compound, case, functional, remark, "Cu 2p3/2 core-level binding energy (CLBE, Fermi-level reference, aligned to one measured peak) [eV]", E_B(Cu 2p3/2) − E_B(substrate Cu 2p3/2) [eV], initial-state part of BE(Cu 2p3/2) − BE(substrate Cu 2p3/2) [eV], final-state component of the Cu 2p3/2 CLS (referenced to the substrate line) [eV]
clean Cu(110), "surface Cu atom (bonded to H and 7 Cu; level with the adsorbate-free surface's top heavy atom; one of 2 alike) beside the adsorbed product of the step H2 → H* + H* (H2 dissociates at a bond to H), surface concentration Γ = 0.93 nm⁻²", r2SCAN ΔSCF on r2SCAN+rVV10 geometries, the product may have lower forms, 932.59, -0.21, -0.27, 0.06